Calculated properties

Crystal & System & Theory & Remark & Thermochemical threshold energy at 0 K [eV] \\
\hline
the gas-phase dissociative ionization e⁻ + TiOF → TiF + O⁺ + 2 e⁻ & - & PBE0-D3(BJ)//ωB97X-D3(BJ) & not checked against measurements & 20.38 \\
CoBr$_{2}$ + O⁻ channel of DEA to gaseous CoOBr$_{2}$ & - & r²SCAN-D4//ωB97X-D3(BJ) & not checked against measurements & 1.48 \\
gas-phase dissociative electron attachment e⁻ + Hf(MeCp)2 → Hf(MeCp)⁻ + MeCp & - & B2GP-PLYP-D3(BJ)//ωB97X-D3(BJ) & not checked against measurements; a ground state's spin is unsure; spin-contaminated & 4.45 \\
gas-phase dissociative electron attachment e⁻ + SiF3(dmae) → SiF2(dmae)⁻ (rearranged) + F & dmae: 2-dimethylaminoethoxo & ωB97M-V//ωB97X-D3(BJ) & not checked against measurements & 5.08 \\
the gas-phase ion-pair formation e⁻ + MoS → Mo⁺ + S⁻ + e⁻ & - & PBE0-D3(BJ)//ωB97X-D3(BJ) & not checked against measurements & 8.80 \\
gas-phase ion-pair formation e⁻ + Si(NMe2)3(OMe) → Si(NMe2)2(OMe)⁺ + NMe2⁻ + e⁻ & - & PBE0-D3(BJ)//ωB97X-D3(BJ) & not checked against measurements & 9.04 \\
gas-phase dissociative electron attachment e⁻ + n-C3F7OCH3 → CH3OCFCF2CF3⁻ + F & parent molecule: heptafluoropropyl methyl ether & r²SCAN-D4//ωB97X-D3(BJ) & not checked against measurements & 3.62 \\
gas-phase dissociative ionization e⁻ + In(vinyl)2 → In(vinyl)⁺ + C2H3 + 2 e⁻ & - & r²SCAN-D4//ωB97X-D3(BJ) & not checked against measurements & 8.71 \\
gas-phase dissociative ionization e⁻ + nBuNH2 → CH3CH2CH2CHNH2⁺ + H + 2 e⁻ & parent molecule: butylamine & r²SCAN-D4//ωB97X-D3(BJ) & - & 9.25 \\
the gas-phase ion-pair formation e⁻ + SiH3OO → O2⁻ + SiH3⁺ + e⁻ & parent molecule: silylperoxyl radical & r²SCAN-D4//ωB97X-D3(BJ) & not checked against measurements & 9.94 \\
gas-phase dissociative electron attachment e⁻ + Mo(NtBu)(NH2) → Mo(NtBu) + NH2⁻ & - & PBE0-D3(BJ)//ωB97X-D3(BJ) & not checked against measurements; a ground state's spin is unsure & 3.65 \\
gas-phase dissociative electron attachment e⁻ + Sn(iPr)(NMe2) → Sn(NMe2) + iPr⁻ & - & B2GP-PLYP-D3(BJ)//ωB97X-D3(BJ) & not checked against measurements & 2.41 \\
electron-impact ion-pair formation from gas-phase Pd(PF$_{3}$) giving Pd⁺ + PF$_{3}$⁻ & - & PBE0-D3(BJ)//ωB97X-D3(BJ) & not checked against measurements & 10.53 \\
gas-phase dissociative ionization e⁻ + BH3(py) → BH2(py) + H⁺ + 2 e⁻ & py: pyridine & ωB97M-V//ωB97X-D3(BJ) & not checked against measurements & 16.43 \\
electron-impact ion-pair formation from gas-phase GaOF giving GaO⁺ and F⁻ & - & B2GP-PLYP-D3(BJ)//ωB97X-D3(BJ) & not checked against measurements & 11.36 \\
gas-phase reaction e + (CuCl)2 → CuCl + CuCl⁻ (dissociative attachment) & - & ωB97M-V//ωB97X-D3(BJ) & not checked against measurements & 0.90 \\
the gas-phase dissociative ionization e⁻ + TiCpMe3 → TiCpMe2 + CH3⁺ + 2 e⁻ & - & r²SCAN-D4//ωB97X-D3(BJ) & not checked against measurements & 12.53 \\
gas-phase dissociative ionization e⁻ + BMe2(NCO) → BMe2⁺ + NCO + 2 e⁻ & - & ωB97M-V//ωB97X-D3(BJ) & not checked against measurements & 11.76 \\
gas-phase dissociative ionization e⁻ + GeMe(NH2)3 → Ge(NH2)3⁺ + CH3 + 2 e⁻ & - & CCSD(T)//ωB97X-D3(BJ) & not checked against measurements & 9.41 \\
dissociative ionization of gaseous In(CF$_{3}$) by electron impact yielding In⁺ + CF$_{3}$ + 2 e⁻ & - & B2GP-PLYP-D3(BJ)//ωB97X-D3(BJ) & not checked against measurements & 8.16 \\
NbO + O⁻ channel of DEA to gaseous NbO$_{2}$ & - & CCSD(T)//ωB97X-D3(BJ) & not checked against measurements; some of this molecule's thresholds have a large triples correction & 5.25 \\
IrO$_{2}$Cl + Cl⁻ channel of DEA to gaseous IrO$_{2}$Cl$_{2}$ & - & ωB97M-V//ωB97X-D3(BJ) & not checked against measurements & -2.27 \\
gas-phase dissociative electron attachment e⁻ + Si2H5(NiPr2) → SiH3SiHN(CH(CH3)2)2⁻ + H & parent molecule: (diisopropylamino)disilane & CCSD(T)//ωB97X-D3(BJ) & not checked against measurements & 2.14 \\
the gas-phase dissociative ionization e⁻ + Ni(CO)(PH3) → Ni(CO) + PH3⁺ + 2 e⁻ & - & ωB97M-V//ωB97X-D3(BJ) & not checked against measurements & 11.27 \\
electron-impact ion-pair formation from gas-phase HfCl$_{2}$ giving HfCl⁺ and Cl⁻ & - & B2GP-PLYP-D3(BJ)//ωB97X-D3(BJ) & not checked against measurements; spin-contaminated & 8.71 \\
SCl$_{2}$ + Cl⁻ channel of DEA to gaseous SCl$_{3}$ & - & PBE0-D3(BJ)//ωB97X-D3(BJ) & not checked against measurements & -2.56 \\
electron-impact ion-pair formation from gas-phase MoF$_{2}$Cl$_{4}$ giving MoF$_{2}$Cl$_{3}$⁺ and Cl⁻ & - & B2GP-PLYP-D3(BJ)//ωB97X-D3(BJ) & not checked against measurements & 7.33 \\
gas-phase dissociative ionization e⁻ + HfCp(NH2)3 → Hf(NH2)3 + Cp⁺ + 2 e⁻ & - & PBE0-D3(BJ)//ωB97X-D3(BJ) & not checked against measurements & 12.44 \\
gas-phase electron–AsH$_{2}$(SH) collision process yielding the AsH(SH)⁺ fragment ion, a neutral H atom and 2 free electrons & - & PBE0-D3(BJ)//ωB97X-D3(BJ) & not checked against measurements & 10.88 \\
gas-phase ion-pair formation e⁻ + Si(NMe2)2(OH) → Si(NMe2)(OH)⁺ + NMe2⁻ + e⁻ & - & r²SCAN-D4//ωB97X-D3(BJ) & not checked against measurements & 9.49 \\
the gas-phase dissociative electron attachment e⁻ + In(allyl)Me2 → InMe2 + allyl⁻ & - & PBE0-D3(BJ)//ωB97X-D3(BJ) & not checked against measurements & 1.55 \\
the gas-phase dissociative electron attachment e⁻ + RuBr2 → RuBr⁻ + Br & - & ωB97M-V//ωB97X-D3(BJ) & not checked against measurements & 1.82 \\